Computed values

compound	symmetry	system	method	calculated Eg [eV]
Y6Bi5Te	C2/m	(010) surface, 13.2 Å film	hybrid DFT (HSE06)	0.0